Simulation summary

Crystal & Symmetry & System & lab value & Functional & Result \\
\hline
GaAlSe3 & R3c & - & - & PBE & density 5.117 g/cm^3; average nearest-neighbor distance ⟨dNN⟩ 2.556 Å; unit-cell parameter a 6.522 Å; lattice constant c 17.64 Å; mean bond length between the Ga site and its 6 nearest neighbours 2.633 Å \\
HfTi2V2N5 & R3m & - & - & PBE & density 7.649 g/cm^3; average nearest-neighbor distance ⟨dNN⟩ 2.120 Å; unit-cell parameter a 3.023 Å; lattice constant c 36.71 Å; mean bond length between the V site and its 6 nearest neighbours 2.096 Å \\
OsCo & Pm-3m & - & - & PBEsol & density 17.00 g/cm^3; average nearest-neighbor distance ⟨dNN⟩ 2.510 Å; unit-cell parameter a 2.898 Å; mean bond length between the Os site and its 8 nearest neighbours 2.510 Å \\
rock-salt vanadium carbide & Fm-3m & +1.6% biaxial strain parallel to (001) & unstrained VC (cubic, Fm-3m): density = 5.71 g/cm³ (theoretical density) & PBEsol & density 5.790 g/cm^3; average nearest-neighbor distance ⟨dNN⟩ 2.052 Å; distance from carbon to the closest atom in its first coordination shell 2.052 Å; maximum first-shell bond length around carbon 2.098 Å; lattice strain Δd/d0 of the (001) planes -0.614 % \\